r2SCAN+rVV10 run on MnI2 (P-3m1) finished: conduction-band density of states effective mass = 4.57 m_e, minimum directional electron effective mass = 1.72 m_e, effective electron mass mn* in the direction of largest mass = 18.87 m_e, energy separation to the next conduction band at the CBM = 0.04 eV, hole DOS mass = 5.14 m_e, mh* along the lightest direction = 1.61 m_e
r2SCAN+rVV10 run on InZrS3Cl (P21/m) finished: conduction-band density of states effective mass = 1.24 m_e, minimum directional electron effective mass = 0.29 m_e, energy separation to the next conduction band at the CBM = 0.41 eV, hole DOS mass = 1.85 m_e, mh* along the lightest direction = 0.34 m_e, largest principal effective mass of holes = 6.79 m_e
r2SCAN+D4 run on Zn2P2S6 (C2/m) finished: conduction-band density of states effective mass = 0.38 m_e, minimum energy separation to the next conduction band for states near the CBM = 1.15 eV, minimum directional electron effective mass = 0.26 m_e, effective electron mass mn* in the direction of largest mass = 0.89 m_e, energy separation to the next conduction band at the CBM = 1.26 eV, hole DOS mass = 1.74 m_e
r2SCAN meta-GGA run on MnLiP (P4/nmm) finished: conduction-band density of states effective mass = 1.42 m_e, minimum directional electron effective mass = 0.70 m_e, effective electron mass mn* in the direction of largest mass = 0.93 m_e, energy separation to the next conduction band at the CBM = 0.00 eV, hole DOS mass = 2.65 m_e, mh* along the lightest direction = 0.71 m_e
r2SCAN+rVV10 run on α-Bi2Mg3 finished: conduction-band density of states effective mass = 0.65 m_e, minimum directional electron effective mass = 0.15 m_e, effective electron mass mn* in the direction of largest mass = 0.20 m_e, energy separation to the next conduction band at the CBM = 1.35 eV, hole DOS mass = 0.51 m_e, mh* along the lightest direction = 0.08 m_e
r2SCAN meta-GGA run on MnInAsSe (R3m) finished: conduction-band density of states effective mass = 0.13 m_e, minimum directional electron effective mass = 0.09 m_e, effective electron mass mn* in the direction of largest mass = 0.28 m_e, energy separation to the next conduction band at the CBM = 1.20 eV, hole DOS mass = 0.98 m_e, mh* along the lightest direction = 0.37 m_e
r2SCAN meta-GGA run on CaLiSb (P-62m) finished: conduction-band density of states effective mass = 0.62 m_e, minimum directional electron effective mass = 0.14 m_e, effective electron mass mn* in the direction of largest mass = 1.39 m_e, energy separation to the next conduction band at the CBM = 1.09 eV, hole DOS mass = 0.46 m_e, mh* along the lightest direction = 0.19 m_e
r2SCAN+rVV10 run on CdKSb (Pnma) finished: conduction-band density of states effective mass = 0.06 m_e, minimum directional electron effective mass = 0.05 m_e, effective electron mass mn* in the direction of largest mass = 0.11 m_e, energy separation to the next conduction band at the CBM = 0.29 eV, hole DOS mass = 1.33 m_e, mh* along the lightest direction = 0.64 m_e
r2SCAN+rVV10 run on Mn3GeSeS3 (R3m) finished: conduction-band density of states effective mass = 0.47 m_e, minimum directional electron effective mass = 0.36 m_e, effective electron mass mn* in the direction of largest mass = 0.49 m_e, energy separation to the next conduction band at the CBM = 0.07 eV, hole DOS mass = 0.10 m_e, mh* along the lightest direction = 0.10 m_e
r2SCAN+rVV10 run on InI (Cmcm) finished: conduction-band density of states effective mass = 0.43 m_e, minimum directional electron effective mass = 0.16 m_e, effective electron mass mn* in the direction of largest mass = 0.55 m_e, energy separation to the next conduction band at the CBM = 1.03 eV, hole DOS mass = 0.49 m_e, mh* along the lightest direction = 0.12 m_e
r2SCAN+rVV10 run on GaPSeS3 (P2_1/c) finished: conduction-band density of states effective mass = 1.93 m_e, minimum directional electron effective mass = 0.75 m_e, effective electron mass mn* in the direction of largest mass = 2.06 m_e, energy separation to the next conduction band at the CBM = 0.21 eV, hole DOS mass = 2.31 m_e, mh* along the lightest direction = 1.47 m_e
r2SCAN+rVV10 run on orthorhombic SnS (Pnma) finished: conduction-band density of states effective mass = 0.46 m_e, minimum directional electron effective mass = 0.18 m_e, effective electron mass mn* in the direction of largest mass = 0.55 m_e, energy separation to the next conduction band at the CBM = 0.96 eV, hole DOS mass = 1.13 m_e, mh* along the lightest direction = 0.32 m_e [experiment: electron mass 0.45 m_e (density-of-states, approximate), hole mass 0.95 m_e (orthorhombic, density-of-states)]
r2SCAN+rVV10 run on GaFeAg2Te4 (P-4m2) finished: conduction-band density of states effective mass = 1.59 m_e, minimum directional electron effective mass = 1.03 m_e, effective electron mass mn* in the direction of largest mass = 2.45 m_e, energy separation to the next conduction band at the CBM = 0.23 eV, hole DOS mass = 1.22 m_e, mh* along the lightest direction = 0.42 m_e
r2SCAN meta-GGA run on Zn2RaP2 (P-3m1) finished: conduction-band density of states effective mass = 1.57 m_e, minimum directional electron effective mass = 0.33 m_e, effective electron mass mn* in the direction of largest mass = 0.86 m_e, energy separation to the next conduction band at the CBM = 1.17 eV, hole DOS mass = 0.93 m_e, mh* along the lightest direction = 0.36 m_e
r2SCAN meta-GGA run on thortveitite-type Mg2As2O7 finished: conduction-band density of states effective mass = 0.42 m_e, minimum directional electron effective mass = 0.38 m_e, effective electron mass mn* in the direction of largest mass = 0.47 m_e, energy separation to the next conduction band at the CBM = 3.58 eV, hole DOS mass = 3.21 m_e, mh* along the lightest direction = 1.19 m_e
r2SCAN meta-GGA run on NaP (P2_12_12_1) finished: conduction-band density of states effective mass = 0.61 m_e, minimum directional electron effective mass = 0.26 m_e, effective electron mass mn* in the direction of largest mass = 1.80 m_e, energy separation to the next conduction band at the CBM = 0.50 eV, hole DOS mass = 1.32 m_e, mh* along the lightest direction = 0.60 m_e
r2SCAN+rVV10 run on BiTeI (P3m1) finished: conduction-band density of states effective mass = 0.40 m_e, minimum directional electron effective mass = 0.29 m_e, effective electron mass mn* in the direction of largest mass = 0.96 m_e, energy separation to the next conduction band at the CBM = 0.53 eV, hole DOS mass = 2.15 m_e, mh* along the lightest direction = 0.75 m_e
r2SCAN meta-GGA run on thortveitite-type Ca2As2O7 finished: conduction-band density of states effective mass = 0.53 m_e, minimum directional electron effective mass = 0.42 m_e, effective electron mass mn* in the direction of largest mass = 0.62 m_e, energy separation to the next conduction band at the CBM = 2.75 eV, hole DOS mass = 5.31 m_e, mh* along the lightest direction = 2.81 m_e
r2SCAN+rVV10 run on chalcopyrite MnSiP2 finished: conduction-band density of states effective mass = 1.35 m_e, minimum directional electron effective mass = 1.03 m_e, effective electron mass mn* in the direction of largest mass = 1.62 m_e, energy separation to the next conduction band at the CBM = 0.16 eV, hole DOS mass = 4.03 m_e, mh* along the lightest direction = 1.41 m_e
r2SCAN+rVV10 run on Sc2Sr3O5I2 (I2_13) finished: conduction-band density of states effective mass = 0.39 m_e, minimum directional electron effective mass = 0.40 m_e, effective electron mass mn* in the direction of largest mass = 0.40 m_e, energy separation to the next conduction band at the CBM = 0.66 eV, hole DOS mass = 1.96 m_e, mh* along the lightest direction = 2.15 m_e
r2SCAN meta-GGA run on LiBiS2 (R-3m) finished: conduction-band density of states effective mass = 0.76 m_e, minimum directional electron effective mass = 0.22 m_e, effective electron mass mn* in the direction of largest mass = 17.36 m_e, energy separation to the next conduction band at the CBM = 1.24 eV, hole DOS mass = 1.82 m_e, mh* along the lightest direction = 0.64 m_e
r2SCAN+rVV10 run on CuTe2I (P2_1/c) finished: conduction-band density of states effective mass = 1.47 m_e, minimum directional electron effective mass = 0.72 m_e, effective electron mass mn* in the direction of largest mass = 3.53 m_e, energy separation to the next conduction band at the CBM = 0.55 eV, hole DOS mass = 5.30 m_e, mh* along the lightest direction = 1.09 m_e
r2SCAN+rVV10 run on cubic Rb2TeI6 finished: conduction-band density of states effective mass = 0.67 m_e, minimum directional electron effective mass = 0.27 m_e, effective electron mass mn* in the direction of largest mass = 0.27 m_e, energy separation to the next conduction band at the CBM = 1.56 eV, hole DOS mass = 6.51 m_e, mh* along the lightest direction = 1.20 m_e
r2SCAN meta-GGA run on SnCa3H2 (Cmcm) finished: conduction-band density of states effective mass = 0.40 m_e, minimum directional electron effective mass = 0.15 m_e, effective electron mass mn* in the direction of largest mass = 0.72 m_e, energy separation to the next conduction band at the CBM = 0.75 eV, hole DOS mass = 0.89 m_e, mh* along the lightest direction = 0.21 m_e